Computed values

According to PBE, orthorhombic ordered GaP$_{0.5}$Sb$_{0.5}$(110) surface [Pmn2$_1$, #31] (d$_{slab}$ = 10.7 Å) has a mean distance to the nearest neighbour of 2.433 Å, a distance between the film's outermost nuclei of 9.255 Å and a shortest distance between two atoms of 2.287 Å.